First-principles data

With r²SCAN+rVV10, we obtain for beryllium gallium telluride (BeGa₂Te₂) in #164 a density of 5.37 g cm⁻³, a formation energy ΔEcp relative to the most competing phases of 53 meV atom⁻¹, an E_coh of 3.29 eV atom⁻¹ and a density of states at the Fermi level of 0.07 per eV per atom.
Calculations on a (100)-oriented surface of arsenic triselenide in #12 with r²SCAN+D4 yield a surface energy γ of 0.17 J/m^2.